## β-Si3N4, (C_Si + Ge_Si) complex, net charge -2 e
r2SCAN results
remark: such values missed their lab check
initial-state Si 2p binding-energy shift from the perfect crystal (one atom 3.3 Å from the defect's centre): -1.64 eV
initial-state Si 2p binding-energy shift from the perfect crystal (one atom 3.8 Å from the defect's centre): -1.83 eV
initial-state Si 2p binding-energy shift from the perfect crystal (one atom 3.9 Å from the defect's centre): -0.74 eV
initial-state N 1s binding-energy shift from the perfect crystal (one atom 4.1 Å from the defect's centre): -1.18 eV
initial-state N 1s binding-energy shift from the perfect crystal (one atom 5.0 Å from the defect's centre): -1.19 eV

## adsorbed Al(CH3)3 on Ru(0001) with preadsorbed Al at 13.8 atoms/nm², surface cell area 1.02 nm²
rev-vdW-DF2 results
remark: an adsorbed state may be short-lived
net Bader charge on the adsorbate: -0.17 e
work function change on adsorption: 0.20 eV
highest harmonic wavenumber of the adsorbate: 3004 cm-1

## the reaction CH2NH* → CH2* + NH* on N/Ti-terminated TiN(100)
optB88-vdW//rev-vdW-DF2 results
remark: the same calculation in rev-vdW-DF2 missed its lab check; the barrier may be too low, as DFT didn't follow the whole path
activation barrier from the adsorbed reactant: 1.69 eV
energy of the transition state relative to the gas-phase reactant: 0.59 eV

## Mg1 O1, Ti_Mg, energetically preferred configuration in each charge state
DD-r2SCAN results
remark: not checked against measurements
relaxation volume (charge 0): 4.2 Å³

## zinc-blende BN, Va_N, charge state 0, S = 1/2, approximately D_2d symmetry
DD-PBE0 on HSE06 geometries results
net spin on all the B atoms: 0.85 electrons
net spin on all the N atoms: 0.15 electrons

## gas-phase negative ion formation via e⁻ + SiF2Cl → SiFCl⁻ + F
CCSD(T)//ωB97X-D3(BJ) results
remark: not checked against measurements
thermochemical threshold energy at 0 K: 3.85 eV

## gas-phase protolysis Ru(C2H5)Cp(CO)2 + H2O2 → Ru(OOH)Cp(CO)2 + C2H6
r2SCAN-D4//ωB97X-D3(BJ) results
remark: the same calculation in ωB97M-V missed its lab check on transition metals' reaction enthalpies
reaction enthalpy at 298 K: -32.0 kJ/mol

## the gas-phase dissociation Rh(EtCp)(CO) → Rh(CO) + EtCp
PBE0-D3(BJ)//ωB97X-D3(BJ) results
remark: not checked against measurements; a ground state's spin is unsure
bond dissociation energy at 0 K: 2.93 eV

## amorphous HfO2 with 6.7 F per nm², ligand transfer F* + AlCl(CH3)2 → CH3* + AlFCl(CH3), which hands CH3 to a top Hf atom (originally bonded to 5 F and 1 O), 1.19 nm² cell
ωB97M-V//r2SCAN+rVV10 results
remark: not checked against measurements; one patch of a glass that a learned potential made; the surface is metastable, as it has a lower form
adsorption energy before reaction (negative if bound): -1.91 eV
reaction energy (from the separated reactants to the separated products): 0.32 eV
reaction energy (from the separated reactants to the adsorbed products, before desorption): -1.36 eV
desorption energy of the gaseous product: 1.67 eV

## amorphous InGaZnO4 (cooled at 3 K/ps), O atom (bonded to 1 In and 2 Ga; 2.58 Å from the defect) at an O vacancy holding one H (charge +1; as H on metal; the missing O was bonded to 2 In and 1 Ga; nearest metals Ga at 1.9 Å, In at 2.0 Å, In at 2.4 Å, Ga at 3.3 Å and Zn at 3.4 Å)
r2SCAN results
remark: such values missed their lab check; a learned potential made the glass
quadrupole coupling C_Q of ¹⁷O: 5.31 MHz
field-gradient asymmetry η: 0.48

## Rh(CH2CHCH2)2(a) → Rh(CH2CHCH2)(a) + CH2CHCH2(a), RhAl(110), Al/Rh termination
rev-vdW-DF2 results
remark: this method missed its lab check
activation barrier from the adsorbed reactant: 0.68 eV

## attack by H3PO4(aq) on the SiON model cluster Si(NHSiH3)(OSiH3)(OH)-OSiH3 with rupture of the Si–O bond, with 3 extra explicit water molecules and 1 M etchant, via an associative route
ωB97M-V/C-PCM//B3LYP-D4 results
remark: this method missed its lab check; in ωB97M-V/SMD it lies below a neighboring minimum, so is no barrier from that side
Gibbs energy of the second transition state relative to the separated reactants (2 H transfers, 25 °C): 59.9 kJ/mol